Computed values

BaCrN3 (P21/m)
functional: r2SCAN + SOC
MCA constant: 0.068 MJ/m³
magnetocrystalline anisotropy (MCA): 0.032 meV per magnetic atom
magnetic polarization J (spin only): 0.16 T